Crystal & Symmetry & System & Functional & Result \\
\hline
Al₃Ru₄Mo & No. 65 & Cmmm ordering, 42% unlike pairs & r²SCAN & mean density of states in a window of roughly ±0.4 eV centred on EF 0.331 states/eV per atom; energy difference ΔE with respect to the I4/mmm ordered configuration 1.761 meV/atom \\
Mo₃TaSe₆Te₂ & No. 8 & [100] axis strained uniaxially by -1% & r²SCAN & mean density of states in a window of roughly ±0.4 eV centred on EF 0.353 states/eV per atom \\